crystal & space group & system & theory & remark & result \\
\hline
Ru3PtNi2 & Cmmm & - & SevenNet-0 (machine-learned potential) & - & volume per atom 13.3 Å3/atom \\
Sn8Ge3Pb5 & Pm & - & PBEsol & - & calculated VBM–CBM gap 0.00 eV \\
Ca3MgS4 & Cmmm & - & GW (G0W0@r2SCAN) & - & calculated VBM–CBM gap 4.55 eV \\
FeB & Cmcm & +0.5% uniaxial strain along [010] & PBEsol+DMFT & - & largest long-lived d-shell local moment in the paramagnetic state 0.810 Bohr magnetons; largest instantaneous d-shell magnetic moment 1.847 Bohr magnetons; quasiparticle mass enhancement 2.330 \\
YGaO3 & R3c & - & r2SCAN & - & formation enthalpy -2.99 eV per atom \\
Mn2CoZnC & P4/mmm & - & PBEsol & - & formation enthalpy -0.06 eV per atom \\
InGaAlP3 & P3m1 & at the lattice parameters of InGaAlAs3 & PET-MAD-S 1.6 (machine-learned potential) & without LO-TO splitting & highest phonon wavenumber at q = 0 (without LO–TO splitting) 396 1/cm \\
WTi2Ge3 & Amm2 & - & PET-OMat-S (machine-learned potential) & - & lowest zone-center optical phonon frequency (negative if imaginary) 72.28 1/cm \\